DFT results

At the r2SCAN with semicore states level, an O atom (bonded to 3 Ga and 1 Zn at 1.93 to 2.29 Å) in amorphous InGaZnO4 quenched at 3 K/ps (defect-free, melt-quenched sample 4) (remark: such values missed their lab check; a learned potential made the glass; the sign means little, as η is near 1) shows a quadrupole coupling C_Q of ¹⁷O of -2.77 MHz.